DFT results

GaPdSrBa (R3m) (at 4 GPa) was studied in PET-OMAD-S (machine-learned potential), where its wavenumber of the lowest-lying optical phonon at the Brillouin zone centre (negative if imaginary) equals 65.54 cm-1.
Zn2MgSe2Te (Cm) was studied in WC (remark: doubtful: it includes the strain energy of another functional's geometry), where its formation energy per atom equals -0.70 eV per atom.
FrRuCl6 (R-3) was studied in DFT-LDA (remark: not the ground state), where its magnetization M equals 0.38 μB/atom.
Within AM05, HfTiN2S (I4mm) (remark: without LO-TO splitting) is found to have a maximum zone-center phonon frequency (no LO-TO splitting) of 671 cm-1.